Calculated properties

[r2SCAN+rVV10 with HSE06 band edges] Ba3TiS5 [I4/mcm], Nb on Ti's site, in the growth that favours it most (remark: further charges may be stable): energy of defect formation with the Fermi level at the gap centre = 0.28 eV